Computed values

With r²SCAN, we obtain for Mg₂TiO₄ [P4₁22] a percent change in lattice parameter a per 1% change in volume of 0.33 and a percentage lattice strain Δc/c at 1% volume dilatation of 0.34.

With r²SCAN, we obtain for terlinguaite (Hg₂OCl) a percent change in lattice parameter a per 1% change in volume of 0.44, a Δb/b (%) per 1% ΔV/V of 0.25 and a percentage lattice strain Δc/c at 1% volume dilatation of 0.36.

With r²SCAN, we obtain for Zn₃TeS₂ [Cc] a percent change in lattice parameter a per 1% change in volume of 0.33, a Δb/b (%) per 1% ΔV/V of 0.33 and a percentage lattice strain Δc/c at 1% volume dilatation of 0.33.

With r²SCAN, we obtain for HfFeGe [P6̄2m] a percent change in lattice parameter a per 1% change in volume of 0.31 and a percentage lattice strain Δc/c at 1% volume dilatation of 0.39.

With r²SCAN, we obtain for ordered Al₂CSe₀.₅S₀.₅ [I4̄] a percent change in lattice parameter a per 1% change in volume of 0.34 and a percentage lattice strain Δc/c at 1% volume dilatation of 0.33.

Calculations on Zr₃Al₂ [P4₂/mnm] with r²SCAN yield a percent change in lattice parameter a per 1% change in volume of 0.32 and a percentage lattice strain Δc/c at 1% volume dilatation of 0.36.

With r²SCAN, we obtain for La₂Zr₂O₅Se₂ [I4/mmm] a percent change in lattice parameter a per 1% change in volume of 0.25 and a percentage lattice strain Δc/c at 1% volume dilatation of 0.51.

With r²SCAN, we obtain for Ca₂V₂O₇ [P1̄] a percent change in lattice parameter a per 1% change in volume of 0.26, a Δb/b (%) per 1% ΔV/V of 0.45 and a percentage lattice strain Δc/c at 1% volume dilatation of 0.39.

Calculations on chromatite (CaCrO₄) with r²SCAN yield a percent change in lattice parameter a per 1% change in volume of 0.40 and a percentage lattice strain Δc/c at 1% volume dilatation of 0.20.

With r²SCAN, we obtain for Mg₂TaN₃ [C2/m] a percent change in lattice parameter a per 1% change in volume of 0.32, a Δb/b (%) per 1% ΔV/V of 0.31 and a percentage lattice strain Δc/c at 1% volume dilatation of 0.38.

Calculations on Mo₃B₂ [P4/mbm] with r²SCAN yield a percent change in lattice parameter a per 1% change in volume of 0.33 and a percentage lattice strain Δc/c at 1% volume dilatation of 0.34.

Calculations on ilmenite-type MgSiO₃ with r²SCAN yield a percent change in lattice parameter a per 1% change in volume of 0.28 and a percentage lattice strain Δc/c at 1% volume dilatation of 0.43.